DFT results

Crystal; System; Theory; Remark; Result
clean (0001) surface of ruthenium; "reaction Ru(EtCp)2 → C14H17Ru* + H* (by C-H scission; Ru(EtCp)2 = bis(ethylcyclopentadienyl)ruthenium) at a full inhibitor layer of hexamethyldisilazane (bound by SiMe3(NHSiMe3) → Si2C6H18N* + ½ H2; 1.9 per nm²), less one molecule per cell,, in-plane cell area 1.57 nm², pressure of the gas 10 Pa"; transition-state theory on optB88-vdW//r2SCAN+rVV10; "not checked against measurements; a higher saddle may lie on the way; other bonds change too; with estimated vibrations"; "log10 of the reverse rate constant in s⁻¹ (250 °C) 8.2; log10 of the reaction probability per collision (250 °C) 0.0"
germanium (Ge); H_{i} center, at the measured lattice, charge -1, C3v symmetry, local vibrational mode: the highest of 2, mainly a stretch of Ge-H; r²SCAN; the cell may be too small; "isotope shift of the harmonic wavenumber (D in place of the defect's H) -414.3 cm-1; harmonic H/D wavenumber ratio (D in place of the defect's H) 1.409"